MoCl5 adsorbed on a full inhibitor layer of CF3C2H4SH (bound by CF3C2H4SH → C3H4SF3* + ½ H2; 6.1 per nm²), less one molecule per cell, on clean W(110) (lateral cell area: 1.48 nm²) was studied in r²SCAN+rVV10 (remark: it binds more strongly between the inhibitors; the reference layer relaxed to a lower form), where its nearest-neighbor distance from the molecule's Cl to inhibitor F equals 3.12 angstrom, its vertical position of the precursor's Mo atom relative to the topmost non-hydrogen atom of the unperturbed layer, positive above equals 2.2 angstrom and its Q_Bader(adsorbate) equals -0.22 e.